Simulation summary

[r²SCAN+rVV10] a single Bi adatom at an A step (with a square microfacet) of Ti(0001) (remark: this method missed its lab check on metal adatoms): adsorption energy at the step's foot, from the free atom (negative if bound) = -4.775 eV
[r²SCAN+rVV10] a single Ag adatom at an A step (with a square microfacet) of Zn(0001) (remark: this method missed its lab check on metal adatoms): adsorption energy at the step's foot, from the free atom (negative if bound) = -2.863 eV
[PBEsol] single Mo atom adsorbed at a close-packed step of Al(100) (remark: the same calculation in r2SCAN+rVV10 missed its lab check on metal adatoms; the adatom is metastable, as it's lower once it enters or rearranges the surface; functionals disagree on its spin): adsorption energy at the step's foot, from the free atom (negative if bound) = -5.009 eV
[PBEsol] a single Ti adatom at a close-packed step of Rh(100) (remark: the same calculation in r2SCAN+rVV10 missed its lab check on metal adatoms): adsorption energy at the step's foot, from the free atom (negative if bound) = -8.029 eV
[PBEsol] isolated Mo adatom at the A-type step (square microfacet) of Au(111) (remark: the same calculation in r2SCAN+rVV10 missed its lab check on metal adatoms; the adatom is metastable, as it's lower once it enters or rearranges the surface): adsorption energy at the step's foot, from the free atom (negative if bound) = -4.038 eV
[PBEsol] single Au atom adsorbed at a close-packed step of Ir(100) (remark: the same calculation in r2SCAN+rVV10 missed its lab check on metal adatoms): adsorption energy at the step's foot, from the free atom (negative if bound) = -4.240 eV
[RPBE] a single Nb adatom at an A step (with a square microfacet) of Co(0001) (remark: the same calculation in r2SCAN+rVV10 missed its lab check on metal adatoms): adsorption energy at the step's foot, from the free atom (negative if bound) = -5.967 eV
[PBEsol] a single Cu adatom at an A step (with a square microfacet) of Zr(0001) (remark: the same calculation in r2SCAN+rVV10 missed its lab check on metal adatoms): adsorption energy at the step's foot, from the free atom (negative if bound) = -4.357 eV